{"formula": "(110)-oriented AuSn4Sb3 surface", "sg": "Pmn21", "case": "12.0 Å film", "xc": "DFT (PBEsol)", "IP [eV]": 4.45}